[DFT (r2SCAN)] tetragonal ZrPt₇Si₂ (I4/mmm), (100)-oriented surface, thickness t = 7.9 Å: ⟨dNN⟩ = 2.491 Å, film thickness measured between the outermost atomic centers = 6.076 Å, minimum atomic pair distance r_min = 2.421 Å
[MS-PBEl] TiV₂, film, in (110) orientation,, ~9 Å thick, outermost Ti replaced by Sc: work function φ = 3.81 eV
[hybrid DFT (HSE06)] orthorhombic LaNi₄Si (Cmmm): electronic density of states near the Fermi level (within about 0.4 eV) = 0.419 states/eV per atom
[HSEsol] monoclinic TaIr₈Al₂₇ (Cm), near configuration (remark: doubtful: it includes the strain energy of another functional's geometry): E_int of the pair (< 0 for attraction) = 0.024 eV
[PET-OMAD-S (machine-learned potential)] tetragonal Mg₄Sc₅Au (P4/mmm), neutral Sc vacancy (site 1 of 3), 40-atom cell, chemical potentials of the pure elements: formation energy = 1.29 eV
[DFT (LDA)] trigonal PtCu₂Al₂ (P3m1), neutral Al vacancy (8-fold site), supercell of 30 atoms: electronic density of states near the Fermi level (within about 0.4 eV) = 0.351 states/eV per atom
[hybrid DFT (HSE06)] tetragonal FePt₄ (I4/m): electronic density of states near the Fermi level (within about 0.4 eV) = 0.585 states/eV per atom, near-EF spin polarization = -47.82 %, maximum local spin moment = 3.749 μ_B
[hybrid DFT (HSE06)] tetragonal CaLa₉Y₂ (P4/mmm), neutral Ca self-interstitial, 24-atom cell, chemical potentials of the pure elements (remark: doubtful: it includes the strain energy of another functional's geometry): formation energy = 1.11 eV
[DFT (r2SCAN)] trigonal CaIn₂Ge₂ (P3̄m1): lattice parameter a = 4.443 Å, cell length c = 7.332 Å
[DFT-PBEsol] tetragonal Pt₂CuGa (P4/mmm): electronic density of states near the Fermi level (within about 0.4 eV) = 0.238 states/eV per atom, G_VRH = 81.54 GPa, Young's modulus (Voigt–Reuss–Hill average) = 217.8 GPa, elastic stiffness coefficient c11 = 317.3 GPa, elastic stiffness coefficient c12 = 173.9 GPa, elastic stiffness coefficient c13 = 181.7 GPa
[r²SCAN+SOC] tetragonal Ta₈Sn (I4/mmm), (110)-oriented surface, thickness t = 6.9 Å: specific surface energy = 3.07 J/m²
[hybrid DFT (HSE06)] orthorhombic HoPtSi (Pnma): magnetic moment = 1.37 μ_B/atom